When ScVSn in P4/nmm is calculated with r²SCAN, the imaginary dielectric function ε_2 (interband only) at 0.5 eV is 11, the imaginary dielectric function ε_2 (interband only) at 0.75 eV is 23, the imaginary dielectric function ε_2 (interband only) at 1 eV is 33, the imaginary dielectric function ε_2 (interband only) at 1.25 eV is 21, the imaginary dielectric function ε_2 (interband only) at 1.5 eV is 20 and the imaginary dielectric function ε_2 (interband only) at 2 eV is 18.
When Ni2IrCu in Cmmm is calculated with r²SCAN, the imaginary dielectric function ε_2 (interband only) at 0.5 eV is 123, the imaginary dielectric function ε_2 (interband only) at 0.75 eV is 70, the imaginary dielectric function ε_2 (interband only) at 1 eV is 57, the imaginary dielectric function ε_2 (interband only) at 1.25 eV is 41, the imaginary dielectric function ε_2 (interband only) at 1.5 eV is 32 and the imaginary dielectric function ε_2 (interband only) at 2 eV is 23.
We ran r²SCAN on Sr2Mg4Au3In in P-4m2 and found that its imaginary dielectric function ε_2 (interband only) at 0.5 eV is 62, its imaginary dielectric function ε_2 (interband only) at 0.75 eV is 47, its imaginary dielectric function ε_2 (interband only) at 1 eV is 39, its imaginary dielectric function ε_2 (interband only) at 1.25 eV is 25, its imaginary dielectric function ε_2 (interband only) at 1.5 eV is 22 and its imaginary dielectric function ε_2 (interband only) at 2 eV is 10.
When NbFeRh6 in P4/mmm is calculated with r²SCAN, the imaginary dielectric function ε_2 (interband only) at 0.5 eV is 76, the imaginary dielectric function ε_2 (interband only) at 0.75 eV is 69, the imaginary dielectric function ε_2 (interband only) at 1 eV is 65, the imaginary dielectric function ε_2 (interband only) at 1.25 eV is 57, the imaginary dielectric function ε_2 (interband only) at 1.5 eV is 50 and the imaginary dielectric function ε_2 (interband only) at 2 eV is 47.
We ran r²SCAN on La2RhSn4 in Amm2 and found that its imaginary dielectric function ε_2 (interband only) at 3 eV is 14 and its imaginary dielectric function ε_2 (interband only) at 5 eV is 8.0.
We ran r²SCAN on Zr6Rh7Ga16 in Fm-3m and found that its imaginary dielectric function ε_2 (interband only) at 3 eV is 13 and its imaginary dielectric function ε_2 (interband only) at 5 eV is 12.
When V2MoB6 in P6/mmm is calculated with r²SCAN, the imaginary dielectric function ε_2 (interband only) at 3 eV is 12 and the imaginary dielectric function ε_2 (interband only) at 5 eV is 8.2.
We ran r²SCAN on YTi2Pt2In3 in Amm2 and found that its imaginary dielectric function ε_2 (interband only) at 0.5 eV is 50, its imaginary dielectric function ε_2 (interband only) at 0.75 eV is 40, its imaginary dielectric function ε_2 (interband only) at 1 eV is 44, its imaginary dielectric function ε_2 (interband only) at 1.25 eV is 39, its imaginary dielectric function ε_2 (interband only) at 1.5 eV is 34 and its imaginary dielectric function ε_2 (interband only) at 2 eV is 26.
We ran r2SCAN+rVV10 on BaRuInP in P4/nmm and found that its imaginary dielectric function ε_2 (interband only) at 3 eV is 7.1 and its imaginary dielectric function ε_2 (interband only) at 5 eV is 7.1.
When Tm5Mg24 in I-43m is calculated with r²SCAN, the imaginary dielectric function ε_2 (interband only) at 0.5 eV is 140, the imaginary dielectric function ε_2 (interband only) at 0.75 eV is 83, the imaginary dielectric function ε_2 (interband only) at 1 eV is 42, the imaginary dielectric function ε_2 (interband only) at 1.25 eV is 34, the imaginary dielectric function ε_2 (interband only) at 1.5 eV is 27 and the imaginary dielectric function ε_2 (interband only) at 2 eV is 15.
We ran r²SCAN on HfZn2Ga2 in Cmcm and found that its imaginary dielectric function ε_2 (interband only) at 0.5 eV is 36, its imaginary dielectric function ε_2 (interband only) at 0.75 eV is 40, its imaginary dielectric function ε_2 (interband only) at 1 eV is 38, its imaginary dielectric function ε_2 (interband only) at 1.25 eV is 30, its imaginary dielectric function ε_2 (interband only) at 1.5 eV is 27 and its imaginary dielectric function ε_2 (interband only) at 2 eV is 23.
When Rh2PtB2 in Cc is calculated with r²SCAN, the imaginary dielectric function ε_2 (interband only) at 0.5 eV is 99, the imaginary dielectric function ε_2 (interband only) at 0.75 eV is 37, the imaginary dielectric function ε_2 (interband only) at 1 eV is 28, the imaginary dielectric function ε_2 (interband only) at 1.25 eV is 23, the imaginary dielectric function ε_2 (interband only) at 1.5 eV is 23 and the imaginary dielectric function ε_2 (interband only) at 2 eV is 15.